Simulation summary

| crystal | theory | result |
|---|---|---|
| Pm-3n Nb3Sn(110) on F-43m BeSe(110) | r²SCAN+rVV10 | shortest distance across 2.39 Å; interface dipole -0.520 eV |
| film of AlN (0001)A on MgCl2 (0001) | r²SCAN+rVV10 | shortest distance across 3.09 Å |
| film of Al (100) on NaH (100) | r²SCAN+rVV10 | shortest distance across 1.79 Å; interface dipole 1.50 eV |
| film of HfN (100) on BeO (10-10), coincidence cell 2 | r²SCAN+rVV10 | shortest distance across 1.80 Å; interface dipole 0.0343 eV |
| P4/nmm TaMoN(001) on P63/mmc BN(0001) | r²SCAN+rVV10 | shortest distance across 3.07 Å; interface dipole 0.545 eV |
| film of Nb2AlC (10-10) on BaTiF6 (11-20) | r²SCAN+rVV10 | shortest distance across 2.15 Å; interface dipole -0.489 eV |
| film of hexagonal Co (10-11) on trigonal Si3N4 (10-10) | r²SCAN+rVV10 | shortest distance across 1.89 Å; interface dipole 0.286 eV |
| P63/mmc Zr3Al3C5(0001) on Pnma LaInO3(110) | r²SCAN+rVV10 | shortest distance across 1.74 Å; interface dipole -0.594 eV |
| film of VP (10-10) on Si (100) | r²SCAN+rVV10 | shortest distance across 2.22 Å; interface dipole 0.102 eV |
| Fm-3m Au(100) on R3m CsGeI3(11-20) | r²SCAN+rVV10 | shortest distance across 2.53 Å; interface dipole -0.319 eV |
| film of TaN (10-10) (P-62m) on BaF2 (111) | r²SCAN+rVV10 | shortest distance across 2.06 Å; interface dipole 1.57 eV |
| P4/mmm MnIr(101) on R-3c Al2O3(01-12), fit 2 | r²SCAN+rVV10 | shortest distance across 2.02 Å; interface dipole 0.929 eV |
| film of cubic TaN (100) on Er2O2Se (01-11) | r²SCAN+rVV10 | shortest distance across 2.17 Å; interface dipole -0.0925 eV |
| film of Al (111) on LaOBr (001), coincidence cell 2 | r²SCAN+rVV10 | shortest distance across 3.44 Å; interface dipole 0.116 eV |
| P4/nmm SnO(001) on Cmc21 Bi2SiO5(100) | r²SCAN+rVV10 | shortest distance across 2.86 Å; interface dipole -0.879 eV |
| film of V3Sn (110) on orthorhombic BaTiO3 (010) | r²SCAN+rVV10 | shortest distance across 1.81 Å; interface dipole 0.241 eV |
| film of FePt (001) on CaZrO3 (100) | r²SCAN+rVV10 | shortest distance across 1.95 Å; interface dipole 1.29 eV |
| film of ZrGe2 (010) on LiF (100) | r²SCAN+rVV10 | shortest distance across 2.38 Å |
| film of Al (100) on NaI (100) | r²SCAN+rVV10 | shortest distance across 3.54 Å; interface dipole 0.269 eV |
| film of Al (100) on PrOCl (001) | r²SCAN+rVV10 | shortest distance across 3.20 Å; interface dipole 0.323 eV |
| P21/m Ir4Si5(100) on P-3m1 MgI2(0001) | r²SCAN+rVV10 | shortest distance across 3.04 Å; interface dipole 0.727 eV |
| film of RuO2 (100) on ZnSb2O6 (100), coincidence cell 3 | r²SCAN+rVV10 | shortest distance across 1.97 Å; interface dipole -0.941 eV |
| film of Au (110) on GaF3 (10-14) | r²SCAN+rVV10 | shortest distance across 2.42 Å; interface dipole -2.76 eV |
| Fddd TiGe2(010) on R-3m Ba3As2O8(0001) | r²SCAN+rVV10 | shortest distance across 3.32 Å; interface dipole 1.05 eV |